With r²SCAN, we obtain for KB₂P₂ [#26] an E_f of -0.27 eV atom⁻¹.
With r2SCAN+rVV10, we obtain for Si₂TeO₇ [#2] a frequency of the strongest IR mode between 770 and 1250 cm⁻¹ of 912 cm-1, a relative contribution of the most intense infrared peak in the range 770–1250 cm⁻¹ to the total intensity of the whole spectrum of 24 %, an integrated intensity of the strongest infrared band in the 770–1250 cm⁻¹ region of 1986 km/mol per formula unit and a total IR intensity per unit volume between 770 and 1250 cm⁻¹ of 47.86 km/mol per Å³.